First-principles data

compound & space group & case & theory & remark & result \\
\hline
orthorhombic AlMn$_{2}$CuO$_{6}$ (1 1 1) surface & #73 & - & r²SCAN+U & with the H2O split & H$_{2}$O adsorption energy at a metal or metalloid cation site -1.27 eV \\
trigonal tungsten trioxide (WO$_{3}$) & #147 & (0001) face, on: cation & r²SCAN & - & H$_{2}$O adsorption energy at a metal or metalloid cation site -0.96 eV; NH$_{3}$ adsorption energy at a metal or metalloid cation site -1.26 eV; E$_{ads}$(H$_{2}$O) − E$_{ads}$(NH$_{3}$) on a metal or metalloid ion 0.31 eV \\
monoclinic Ti$_{2}$MnO$_{6}$ (0 0 1) surface & #12 & on: cation & r²SCAN+U & - & H$_{2}$O adsorption energy at a metal or metalloid cation site -1.05 eV; NH$_{3}$ adsorption energy at a metal or metalloid cation site -1.52 eV; E$_{ads}$(H$_{2}$O) − E$_{ads}$(NH$_{3}$) on a metal or metalloid ion 0.47 eV \\
monoclinic Rh$_{2}$Ni$_{3}$O$_{6}$ (1 3 1) surface & #12 & on: cation & r²SCAN+U & with the H2O split & H$_{2}$O adsorption energy at a metal or metalloid cation site -1.18 eV; E$_{ads}$(H$_{2}$O) − E$_{ads}$(NH$_{3}$) on a metal or metalloid ion 0.49 eV \\
Ca3SnGe2(BO3)6 & P-1 & (001) surface, on: cation & r²SCAN & - & H$_{2}$O adsorption energy at a metal or metalloid cation site -1.05 eV; NH$_{3}$ adsorption energy at a metal or metalloid cation site -1.28 eV; E$_{ads}$(H$_{2}$O) − E$_{ads}$(NH$_{3}$) on a metal or metalloid ion 0.23 eV \\
monoclinic TaCuO$_{3}$ (0 0 1) surface & #12 & on: cation & r²SCAN & - & H$_{2}$O adsorption energy at a metal or metalloid cation site -1.30 eV; NH$_{3}$ adsorption energy at a metal or metalloid cation site -1.70 eV; E$_{ads}$(H$_{2}$O) − E$_{ads}$(NH$_{3}$) on a metal or metalloid ion 0.40 eV \\
monoclinic Mo$_{2}$FeCuO$_{8}$ (0 0 1) surface & #15 & on: cation & r²SCAN+U & - & H$_{2}$O adsorption energy at a metal or metalloid cation site -1.21 eV; NH$_{3}$ adsorption energy at a metal or metalloid cation site -1.61 eV; E$_{ads}$(H$_{2}$O) − E$_{ads}$(NH$_{3}$) on a metal or metalloid ion 0.40 eV \\
triclinic nickel dichromate (NiCr$_{2}$O$_{7}$) & #2 & (1 0 0) face & r²SCAN+U & - & H$_{2}$O adsorption energy at a metal or metalloid cation site -0.98 eV; NH$_{3}$ adsorption energy at a metal or metalloid cation site -1.38 eV; E$_{ads}$(H$_{2}$O) − E$_{ads}$(NH$_{3}$) on a metal or metalloid ion 0.40 eV \\
tetragonal hafnium germanate (HfGeO$_{4}$) & #88 & (0 0 1) face, on: cation & r²SCAN & - & H$_{2}$O adsorption energy at a metal or metalloid cation site -1.02 eV; NH$_{3}$ adsorption energy at a metal or metalloid cation site -1.08 eV; E$_{ads}$(H$_{2}$O) − E$_{ads}$(NH$_{3}$) on a metal or metalloid ion 0.06 eV \\
AgSbTeO6 & P312 & (0001) surface, on: cation & r²SCAN & - & H$_{2}$O adsorption energy at a metal or metalloid cation site -0.77 eV; NH$_{3}$ adsorption energy at a metal or metalloid cation site -1.08 eV; E$_{ads}$(H$_{2}$O) − E$_{ads}$(NH$_{3}$) on a metal or metalloid ion 0.30 eV \\
monoclinic RhGa$_{3}$O$_{6}$ (1 0 0) surface & #11 & on: cation & r²SCAN & - & H$_{2}$O adsorption energy at a metal or metalloid cation site -1.28 eV; NH$_{3}$ adsorption energy at a metal or metalloid cation site -1.86 eV; E$_{ads}$(H$_{2}$O) − E$_{ads}$(NH$_{3}$) on a metal or metalloid ion 0.59 eV \\
trigonal MnHgAs$_{4}$O$_{12}$ (0001) surface & #162 & on: cation & r²SCAN+U & - & H$_{2}$O adsorption energy at a metal or metalloid cation site -1.23 eV; NH$_{3}$ adsorption energy at a metal or metalloid cation site -1.72 eV; E$_{ads}$(H$_{2}$O) − E$_{ads}$(NH$_{3}$) on a metal or metalloid ion 0.49 eV \\
orthorhombic V$_{2}$IrGaO$_{8}$ (1 2 1) surface & #58 & - & r²SCAN+U & - & H$_{2}$O adsorption energy at a metal or metalloid cation site -1.54 eV; NH$_{3}$ adsorption energy at a metal or metalloid cation site -2.37 eV; E$_{ads}$(H$_{2}$O) − E$_{ads}$(NH$_{3}$) on a metal or metalloid ion 0.84 eV \\
monoclinic Mo$_{2}$V$_{2}$AuAgO$_{12}$ (1 0 -1) surface & #13 & on: cation & r²SCAN+U & - & H$_{2}$O adsorption energy at a metal or metalloid cation site -0.91 eV; NH$_{3}$ adsorption energy at a metal or metalloid cation site -1.08 eV; E$_{ads}$(H$_{2}$O) − E$_{ads}$(NH$_{3}$) on a metal or metalloid ion 0.17 eV \\
rhombohedral MnHfB$_{2}$O$_{6}$ (01-12) surface & #148 & on: cation & r²SCAN+U & - & H$_{2}$O adsorption energy at a metal or metalloid cation site -0.83 eV; NH$_{3}$ adsorption energy at a metal or metalloid cation site -0.97 eV; E$_{ads}$(H$_{2}$O) − E$_{ads}$(NH$_{3}$) on a metal or metalloid ion 0.14 eV \\
monoclinic Nb$_{15}$Cu$_{2}$Ba$_{10}$Rb$_{3}$O$_{50}$ (0 0 1) surface & #10 & on: cation & r²SCAN & - & H$_{2}$O adsorption energy at a metal or metalloid cation site -0.68 eV; NH$_{3}$ adsorption energy at a metal or metalloid cation site -1.12 eV; E$_{ads}$(H$_{2}$O) − E$_{ads}$(NH$_{3}$) on a metal or metalloid ion 0.44 eV \\